{"formula": "SrHCl", "sg": "P63/mmc", "xc": "DFT (PBEsol)", "effective mass of electrons [m_e]": 0.61}